With PBEsol, we obtain for trigonal CoNiTe2 (P-3m1) (+2% uniaxial strain along [0001]) a mean atomic volume of 18 Å^3/atom.